Calculated properties

Within mBEEF, NbNi2 in I4/mmm is found to have a density of electronic states g(E) within roughly 0.4 eV on either side of the Fermi level of 0.545 states/eV per atom.
Y2IrNi3 in R-3m was studied in HSE, where its density of electronic states g(E) within roughly 0.4 eV on either side of the Fermi level equals 0.580 states/eV per atom.
CaMg2Co9 in R-3m was studied in r²SCAN, where its density of electronic states g(E) within roughly 0.4 eV on either side of the Fermi level equals 0.796 states/eV per atom, its electron spin polarization in an energy window around EF equals -64.64 % and its largest local magnetic moment (spin contribution) equals 1.923 μB.
Within SCAN, BaIrPtS4O2 in C2 is found to have a density of electronic states g(E) within roughly 0.4 eV on either side of the Fermi level of 0.639 states/eV per atom.
Ni replacing Pd (site 3 of 3) in Co11Pd3 in P3m1 (with 11.1% nickel) was studied in r²SCAN, where its density of electronic states g(E) within roughly 0.4 eV on either side of the Fermi level equals 0.735 states/eV per atom, its electron spin polarization in an energy window around EF equals -64.65 % and its largest local magnetic moment (spin contribution) equals 1.922 μB.
Within r²SCAN+rVV10, Ag replacing Pt in PtNiAl2 in I-4m2 (1/9 substitution) is found to have a density of electronic states g(E) within roughly 0.4 eV on either side of the Fermi level of 0.232 states/eV per atom.
A neutral missing La atom in LaPt2Zn2 in P4/mmm (simulation box of 30 atoms) was studied in GGA-PBEsol, where its density of electronic states g(E) within roughly 0.4 eV on either side of the Fermi level equals 0.450 states/eV per atom.
A neutral V vacancy (11-fold site) in HfV6P4 in P-6m2 (33-atom cell) was studied in r²SCAN (remark: doubtful: the average over energy may be far from the value at the Fermi level itself, and can even change the other way), where its density of electronic states g(E) within roughly 0.4 eV on either side of the Fermi level equals 0.802 states/eV per atom.